Computed values

Within DFT (r2SCAN), ZrPbO4 [I41/a] is found to have an energy of formation of -2.3 eV per atom. GaInMo2O8 [Imm2] was studied in BEEF-vdW (remark: doubtful: it includes the strain energy of another functional's geometry), where its energy of formation equals -1.8 eV per atom. Within MACE-MPA-0 (machine-learned potential), HgTe4Zn3 [Cm] is found to have an energy of formation of -0.4 eV per atom. YbMn2Ge2 [I4/mmm] was studied in optB86b-vdW (remark: doubtful: it includes the strain energy of another functional's geometry), where its energy of formation equals -0.4 eV per atom. Br2K3NaO [I4mm] was studied in rSCAN (remark: doubtful: it includes the strain energy of another functional's geometry), where its energy of formation equals -1.6 eV per atom. Li5SbO5 [C2/m] was studied in hybrid DFT (HSE06), where its energy of formation equals -2.0 eV per atom. Pb3Se3SnTe [P4mm] was studied in DFT (r2SCAN), where its energy of formation equals -0.6 eV per atom. Cd3Hg2S3Se2 [Imm2] was studied in hybrid DFT (HSE06), where its energy of formation equals -0.5 eV per atom.